First-principles data

Within r²SCAN+D3(BJ), a selenium-on-phosphorus substitution (site 4 of 6) in Al2GaP3 [Pm] (1 in every 12 substituted) is found to have a substitution energy of 0.8 eV.
Within DFT-r2SCAN, CuF3Tl [I4/mcm] is found to have a density of states within about 0.2 eV of the Fermi level of 0.253 states/eV per atom.
An isolated sheet of AlGaSSe [P3m1] (2-layer stack) was studied in PBEsol+D3, where its mean electron effective mass equals 0.51 m_e.
Within PET-OMAD-S (machine-learned potential), an yttrium-on-magnesium substitution in antifluorite magnesium germanide (1 in every 32 substituted) is found to have a substitution energy of -0.5 eV.
Within PET-OMat-S (machine-learned potential), a neutral missing mercury atom (site 2 of 5) in Hg5SeTe5Zn [P1] (36-atom supercell, elemental reference states) is found to have a formation energy of 1.2 eV.
An isolated sheet of Hf2S6Ti was studied in DFT-PBEsol, where its electron affinity equals 5.5 eV.
Within HISS, a silver-on-iron substitution in B2 iron monosilicide (with 6.25% silver) (remark: doubtful) is found to have a density of states within about 0.4 eV of the Fermi level of 0.157 states/eV per atom.
Within DFT-PBEsol, Ba2Nb3O12Pb2Ta [I4mm] is found to have a volume of 13 Å³/atom.
Within DFT-r2SCAN, Au4Ag5InSn2 [P3m1] is found to have a density of states within about 0.4 eV of the Fermi level of 0.295 states/eV per atom.
Within vdW-DF-cx, BaCa2Zn11 [Immm] is found to have a density of states within about 0.4 eV of the Fermi level of 0.351 states/eV per atom.
Within HSE12, a neutral missing gold atom in AuCa2Pd [P4/mmm] (supercell size: 32 atoms) is found to have a density of states within about 0.4 eV of the Fermi level of 0.351 states/eV per atom.
A (010)-oriented surface of O5Sr2Zn3 [Immm] (film thickness 4.2 Å) was studied in vdW-DF3-opt1, where its electron affinity equals 3.3 eV.